{"formula": "Ti2RuNiGe2", "sg": "Pmn21", "case": "(100) surface, 3.8 Å film", "xc": "HSE03", "N(E) within ~0.2 eV of E_F [states/eV per atom]": 0.499}
{"formula": "Y4AgZn", "sg": "P4/mmm", "xc": "HSE06 hybrid DFT", "N(E) within ~0.2 eV of E_F [states/eV per atom]": 0.809}
{"formula": "trigonal La3P2S", "sg": "P-3m1, #164", "xc": "optB86b-vdW", "N(E) within ~0.2 eV of E_F [states/eV per atom]": 0.321}
{"formula": "orthorhombic Au3Sb2 (010)", "sg": "Pbam, #55", "case": "8.4 Å film", "xc": "HSE06 hybrid DFT", "N(E) within ~0.2 eV of E_F [states/eV per atom]": 0.330}
{"formula": "MoRu3Al2", "sg": "P4/mmm", "case": "(101) surface, 8.5 Å film", "xc": "r2SCAN meta-GGA", "N(E) within ~0.2 eV of E_F [states/eV per atom]": 0.690}
{"formula": "YbZnSn", "sg": "P63mc", "xc": "SOGGA", "remark": "doubtful", "N(E) within ~0.2 eV of E_F [states/eV per atom]": 0.141}
{"formula": "orthorhombic Ti2CoNiSi2 (010)", "sg": "Pmc21, #26", "case": "13.8 Å film", "xc": "HSE06 hybrid DFT", "N(E) within ~0.2 eV of E_F [states/eV per atom]": 0.407}
{"formula": "tetragonal Tm2Pd2In", "sg": "P4/mbm, #127", "xc": "DFT (PBEsol)", "N(E) within ~0.2 eV of E_F [states/eV per atom]": 3.788, "DOS spin polarization near E_F [%]": -86.49, "maximum spin magnetic moment on a single atom [Bohr magnetons]": 1.375}
{"formula": "monoclinic Zn2VO4 (100)", "sg": "C2/m, #12", "case": "15.2 Å film", "xc": "optB88-vdW", "N(E) within ~0.2 eV of E_F [states/eV per atom]": 0.265, "DOS spin polarization near E_F [%]": 100, "maximum spin magnetic moment on a single atom [Bohr magnetons]": 0.999}
{"formula": "tetragonal Ir3RhAl4 (100)", "sg": "I4/mmm, #139", "case": "4.2 Å film", "xc": "r2SCAN+SOC", "N(E) within ~0.2 eV of E_F [states/eV per atom]": 0.676}
{"formula": "orthorhombic Zr5C4N (010)", "sg": "Immm, #71", "case": "7.0 Å film", "xc": "r2SCAN meta-GGA", "N(E) within ~0.2 eV of E_F [states/eV per atom]": 0.199}
{"formula": "monoclinic YHf2Zr3N6 (100)", "sg": "C2/m, #12", "case": "13.7 Å film", "xc": "r2SCAN meta-GGA", "N(E) within ~0.2 eV of E_F [states/eV per atom]": 0.266}